## Ti2SiSb3 [P-4m2]
r²SCAN results
rigidity modulus: 71.3 GPa
tensile modulus: 174 GPa
lateral contraction ratio ν: 0.22
ρ$_{calc}$: 6.82 g cm⁻³
incompressibility K: 102 GPa
universal anisotropy factor A$_U$: 0.23

## ScZn2Sn [P4/mmm]
r²SCAN results
rigidity modulus: 55.9 GPa
tensile modulus: 137 GPa
lateral contraction ratio ν: 0.22
ρ$_{calc}$: 6.70 g cm⁻³
incompressibility K: 82.4 GPa
universal anisotropy factor A$_U$: 0.04

## Hf2MnCoIr2Al2 [P-4m2]
r²SCAN results
rigidity modulus: 77.5 GPa
tensile modulus: 203 GPa
lateral contraction ratio ν: 0.31
ρ$_{calc}$: 12.3 g cm⁻³
incompressibility K: 175 GPa
universal anisotropy factor A$_U$: 1.1

## NaCu2(SeO4)2(OH)2 [C2/m]
r²SCAN results
rigidity modulus: 24.7 GPa
tensile modulus: 63.3 GPa
lateral contraction ratio ν: 0.28
ρ$_{calc}$: 4.03 g cm⁻³
incompressibility K: 47.3 GPa
universal anisotropy factor A$_U$: 0.49